Computed values

| crystal | symmetry | theory | remark | E_mix (ref. Y₅ScN₆ and Ga₅ScN₆, both C2/m) [meV atom⁻¹] |
|---|---|---|---|---|
| YGa4ScN6 | C2/m | AM05 | doubtful: it includes the strain energy of another functional's geometry | 58.55 |